{"formula": "α-Sr2VO4", "case": "ε_biax = +1.5% in the (110) plane", "xc": "DFT (PBEsol)", "magnetic moment [μB/atom]": 0.12}
{"formula": "FeAl", "sg": "Pm-3m", "xc": "PBE+D2", "magnetic moment [μB/atom]": 0.34}